Calculated properties

substrate-free HfO2 film with a thickness of 2 cation layers, cut parallel to the (111) plane of the polar Pca21 crystal, polar axis c, with 4 H2O taken up on each face and 1 × (H⁺ taken off on the positive face and H⁺ added on the negative face) per 45 Å² cell | r2SCAN+rVV10 (remark: not checked against measurements) | mean bond length of O bound to 3 cations (at the polarization's negative face): 2.12 Å | mean Bader charge of O bound to 3 cations (at the polarization's negative face): -1.32 e | mean bond length of O bound to 4 cations (at the polarization's negative face): 2.15 Å | mean Bader charge of O bound to 4 cations (at the polarization's negative face): -1.33 e | mean bond length of OH bound to 1 cation (at the polarization's negative face): 2.16 Å | mean Bader charge of OH bound to 1 cation (at the polarization's negative face): -0.69 e
substrate-free ZrO2 film with a thickness of 2 cation layers, cut parallel to the (001) plane of the polar Pca21 crystal, polar axis c, with 2 H2O taken up on each face and 1 × (H⁺ taken off on the positive face and H⁺ added on the negative face) per 27 Å² cell | r2SCAN+rVV10 (remark: not checked against measurements) | mean bond length of O bound to 3 cations (at the polarization's negative face): 2.11 Å | mean Bader charge of O bound to 3 cations (at the polarization's negative face): -1.32 e | mean bond length of OH bound to 1 cation (at the polarization's negative face): 2.16 Å | mean Bader charge of OH bound to 1 cation (at the polarization's negative face): -0.70 e | mean bond length of OH bound to 2 cations (at the polarization's negative face): 2.20 Å | mean Bader charge of OH bound to 2 cations (at the polarization's negative face): -0.69 e
substrate-free Hf0.5Zr0.5O2 film with a thickness of 5 cation layers, cut parallel to the (111) plane of the polar Pca21 crystal, polar axis c, Hf and Zr in alternate planes, with 4 HF taken up on each face per 45 Å² cell | r2SCAN+rVV10 (remark: not checked against measurements) | mean bond length of O bound to 3 cations (at the polarization's positive face): 2.11 Å | mean Bader charge of O bound to 3 cations (at the polarization's positive face): -1.31 e | mean bond length of O bound to 4 cations (at the polarization's positive face): 2.19 Å | mean Bader charge of O bound to 4 cations (at the polarization's positive face): -1.34 e | mean bond length of H2O bound to 1 cation (at the polarization's positive face): 2.32 Å | mean Bader charge of H2O bound to 1 cation (at the polarization's positive face): 0.06 e